Calculated properties

## YCuIn (P-62m)
r2SCAN+rVV10, for the best-conducting or the mean polarisation results
remark: above a zero of ε1 at 1.25 eV that is too damped to count
energy of the lowest plasmon for the best-conducting or the mean polarisation: 13.13 eV

## Sr3RuO6 (P21/c)
r2SCAN, with independent particles results
film's extinction coefficient k at 248 nm: 0.07
film's refractive index n at 248 nm: 2.23

## Mg3SeS2 (P-3m1)
DD-RSH-CAM with spin-orbit coupling results
calculated band gap: 3.34 eV

## Na2SnS2 (Pnma), (1 0 0) surface plane
r2SCAN+rVV10 results
surface energy: 0.39 J/m²

## Li2ZnGeO4 (lithium zinc germanate) (Pc)
HSE06 results
static dielectric constant: 6.6

## HfZr2O (C2/c)
r2SCAN+rVV10 results
volume: 17.6 Å³ per atom

## CuGaSeS (Pmm2), temperature: 300
HSE06 results
lattice thermal conductivity in its best direction at 300 K by the Boltzmann equation in HSE06: 10.21 W/(m K)
mean lattice thermal conductivity with one isotope of each element at 300 K by the Boltzmann equation in HSE06: 8.92 W/(m K)
share of the heat-carrying phonons' scattering that is by four-phonon collisions at 300 K by the Boltzmann equation in HSE06: 14.0 %
free path beyond which half of the heat is carried at 300 K by the Boltzmann equation in HSE06: 140.8 nm
lattice thermal conductivity along a at 300 K by the Boltzmann equation in HSE06: 8.98 W/(m K)
lattice thermal conductivity along b at 300 K by the Boltzmann equation in HSE06: 10.21 W/(m K)

## CuInSeS (Cc), (1 1 -1) surface plane
r2SCAN results
surface energy: 0.46 J/m²